{"compound": "atomic H coadsorbed with a pre-existing Cl adlayer (9.5 atoms nm⁻²) on Si-terminated NiSi2(111)", "system": "surface cell area 1.15 nm²", "method": "RPBE//rev-vdW-DF2", "remark": "the same calculation in rev-vdW-DF2 missed its lab check on clean surfaces; the surface itself rearranges", "E_f [reference species: H2(g)] [eV]": 0.04, "change in adsorption energy relative to the clean surface (positive = weaker binding) [eV]": 0.26}
{"compound": "tetragonal BaTiO3", "space_group": "P4mm", "system": "Pd on Ba's site", "method": "r²SCAN", "remark": "the perfect host is probably unstable at 0 K", "d_min(Pd–O), q = +2 [angstrom]": 1.90, "distance of the Pd atom from the lattice site, charge +2 [angstrom]": 1.00, "d_min(Pd–O), q = +1 [angstrom]": 1.94, "distance of the Pd atom from the lattice site, charge +1 [angstrom]": 1.28, "d_min(Pd–O), q = 0 [angstrom]": 2.03, "distance of the Pd atom from the lattice site, charge 0 [angstrom]": 1.48}
{"compound": "amorphous In-Ga oxide (In:Ga = 2:1)", "system": "O atom (of a hydroxyl; neighbours Ga at 1.92 Å (which has 4 O), Ga at 2.17 Å (5 O), In at 2.37 Å (6 O); H at 0.994 Å; 0.99 Å from the defect) at interstitial H (charge +1; as a hydroxyl; nearest metals Ga at 2.2 Å, Ga at 2.5 Å, In at 2.7 Å, In at 2.8 Å and Ga at 2.8 Å)", "method": "LAK on r2SCAN geometries", "remark": "such values missed their lab check; a learned potential made the glass", "oxygen-17 quadrupolar coupling C_Q [MHz]": 4.54, "electric-field-gradient (EFG) asymmetry η": 0.89}
{"compound": "amorphous InGaO_x (In/Ga = 1/1)", "system": "O atom (bonded to 2 In and 2 Ga; 3.99 Å from the defect) at an O vacancy (charge +2; the missing O was bonded to 4 In; nearest metals In at 2.1 Å, In at 2.2 Å, In at 2.2 Å, In at 2.2 Å and Ga at 3.4 Å)", "method": "HSE06 on r2SCAN geometries", "remark": "such values missed their lab check; a learned potential made the glass", "oxygen-17 quadrupolar coupling C_Q [MHz]": -3.60}
{"compound": "C-type Y2O3", "system": "Zr atom occupying an Y lattice site, charge 0, spin 1/2, on the Y site with 6 O at a mean 2.28 Å, about C3 symmetry, nucleus: Y with 6 O at 2.25 to 2.32 Å, 3.5 Å from the atom with the most spin, mean of 3 alike", "method": "HSE06", "remark": "hardly checked against measurements for such a metal; the isotropic part lacks core polarization", "isotropic HFCC of ⁸⁹Y [MHz]": -3.18, "anisotropic ⁸⁹Y hyperfine parameter b (A∥ = a + 2b) [MHz]": -0.10}
{"compound": "gas-phase NH3 activation by IrCl(CO)2 through oxidative addition to yield IrH(NH2)Cl(CO)2", "method": "ωB97M-V//ωB97X-D3(BJ)", "remark": "this method missed its lab check on transition metals' reaction enthalpies", "Gibbs free energy change for the reaction at 100 °C and 1 bar [kJ mol⁻¹]": 6.0, "Gibbs free energy change for the reaction at 200 °C and 1 bar [kJ mol⁻¹]": 21.0}
{"compound": "RuAl intermetallic", "space_group": "Pm-3m", "system": "vacancy-assisted Bi migration, on the Ru sublattice, in a pair with one Ru vacancy", "method": "r²SCAN", "q_Bader(Bi) at the transition state [e]": -0.55, "local magnetic moment on Bi in the transition state [Bohr magnetons]": 0, "relaxation volume at the saddle point [Å^3]": 15.2, "minimum Bi-Al distance at the transition state [angstrom]": 2.81, "minimum Bi-Ru distance at the transition state [angstrom]": 2.86}
{"compound": "the gas-phase addition WOF4 + HF → W(OH)F5", "method": "ωB97X-D3(BJ)", "Hirshfeld atomic charge on tungsten in reactant 1 [e]": 1.01, "r(H-F) for the reacting bond of reactant 2 [angstrom]": 0.93, "H–F Mayer bond order in the second reactant (reacting bond)": 0.97}
{"compound": "interfacial N dangling bond backed by two Si and one Ga, with H added, in Si3N4 on the polar faces of GaN", "system": "Ga-face (0001) GaN/a-Si3N4 interface 1, 1.1 Å into the Si3N4", "method": "r²SCAN", "remark": "one site in one model; a lower structure may be missing; not checked against measurements", "passivation energy referenced to molecular H2 (negative = exothermic, EF at mid-gap of GaN) [eV]": -1.66}
{"compound": "conversion of H2O2 and Zn(OH)(SH)(H2O)2 to H2O and Zn(OH)(OSH)(H2O)2 in an aqueous medium", "system": "solutes in molecular (undissociated) form, 1 M in pure water, implicit solvation only", "method": "PBE0-D3(BJ)/SMD//B3LYP-D4", "remark": "checked against only a few measurements", "reaction free energy at 25 °C [kJ mol⁻¹]": -148.4}
{"compound": "gaseous Sc(NH2)3", "system": "name: triamidoscandium", "method": "G0W0@ωB97X-D3(BJ)//ωB97X-D3(BJ)", "remark": "not checked against measurements", "ionization energy of occupied level 1, counted from the highest, degenerate levels grouped [eV]": 9.2, "ionization energy of occupied level 2, counted from the highest, degenerate levels grouped [eV]": 11.9, "ionization energy of occupied level 3, counted from the highest, degenerate levels grouped [eV]": 12.7, "ionization energy of occupied level 4, counted from the highest, degenerate levels grouped [eV]": 15.5, "ionization energy of occupied level 5, counted from the highest, degenerate levels grouped [eV]": 25.1, "ionization energy of occupied level 6, counted from the highest, degenerate levels grouped [eV]": 38.0}
{"compound": "hydroxylated (1-102) surface of α-Al2O3 at OH coverages of 4.1 nm⁻² (terminal) and 4.1 nm⁻² (bridging)", "system": "band of the symmetric C-H stretch of CH3 bonded to Si (3 modes per cell) at the reacting site after the step O-H* + SiMe3(NMe2) → O-SiMe3* + HNMe2, cell area 1.2 nm²", "method": "PBEsol", "remark": "not checked against measurements; the product may have lower forms", "integrated IR absorption intensity per cell, polarised along the surface normal [km/mol]": 2.4}